When Ca4PdGe3 (space group Pmm2) is calculated with DFT (r2SCAN), the elastic constant (C11) is 80.1 GPa, the elastic constant (C12) is 27.0 GPa, the elastic constant (C13) is 35.7 GPa, the elastic constant (C22) is 93.0 GPa, the elastic constant (C23) is 27.4 GPa and the elastic constant (C33) is 88.8 GPa. When ScRhO3 (space group P21/c) is calculated with DFT (r2SCAN), the elastic constant (C44) is 64.2 GPa, the elastic constant (C55) is 70.3 GPa, the elastic constant (C66) is 64.1 GPa, the elastic constant (C15) is 27.7 GPa, the elastic constant (C25) is 20.7 GPa and the elastic constant (C35) is 15.5 GPa. When YTiP (space group No. 129) is calculated with DFT (r2SCAN), the elastic constant (C11) is 189 GPa, the elastic constant (C12) is 91.0 GPa, the elastic constant (C13) is 62.5 GPa, the elastic constant (C33) is 153 GPa, the elastic constant (C44) is 79.9 GPa and the elastic constant (C66) is 99.3 GPa. When Sc2PdAuGa4 (space group No. 38) is calculated with DFT (r2SCAN), the elastic constant (C11) is 161 GPa, the elastic constant (C12) is 97.5 GPa, the elastic constant (C13) is 71.0 GPa, the elastic constant (C22) is 200 GPa, the elastic constant (C23) is 69.3 GPa and the elastic constant (C33) is 212 GPa. When Ti3Zn7 (space group No. 12) is calculated with DFT (r2SCAN), the elastic constant (C11) is 209 GPa, the elastic constant (C12) is 75.4 GPa, the elastic constant (C13) is 55.1 GPa, the elastic constant (C22) is 181 GPa, the elastic constant (C23) is 81.0 GPa and the elastic constant (C33) is 177 GPa. We ran DFT (r2SCAN) on Zr2FeIr9 (space group P4/mmm) and found that its elastic constant (C11) is 434 GPa, its elastic constant (C12) is 221 GPa, its elastic constant (C13) is 225 GPa, its elastic constant (C33) is 443 GPa, its elastic constant (C44) is 203 GPa and its elastic constant (C66) is 210 GPa. We ran DFT (r2SCAN) on AgTi4(PO4)6 (space group No. 2) and found that its elastic constant (C11) is 131 GPa, its elastic constant (C12) is 7.8 GPa, its elastic constant (C13) is 59.1 GPa, its elastic constant (C22) is 133 GPa, its elastic constant (C23) is 60.4 GPa and its elastic constant (C33) is 134 GPa. When NiPS (space group No. 198) is calculated with DFT (r2SCAN), the elastic constant (C11) is 223 GPa, the elastic constant (C12) is 68.7 GPa and the elastic constant (C44) is 65.1 GPa. We ran DFT (r2SCAN) on SrLa2PtO6 (space group No. 14) and found that its elastic constant (C46) is 7.1 GPa. When Gd3Y5O12 (space group No. 1) is calculated with DFT (r2SCAN), the elastic constant (C24) is 0.1 GPa, the elastic constant (C25) is 0.2 GPa, the elastic constant (C26) is -8.9 GPa, the elastic constant (C34) is 0.4 GPa, the elastic constant (C35) is 0.4 GPa and the elastic constant (C36) is 8.8 GPa. When Ca2TiSnSi2O10 (space group No. 2) is calculated with DFT (r2SCAN), the elastic constant (C44) is 76.2 GPa, the elastic constant (C55) is 72.9 GPa, the elastic constant (C66) is 84.0 GPa, the elastic constant (C14) is -5.5 GPa, the elastic constant (C15) is 36.6 GPa and the elastic constant (C16) is -51.0 GPa. We ran DFT (r2SCAN) on LuCu2O4 (space group No. 15) and found that its elastic constant (C46) is -6.7 GPa.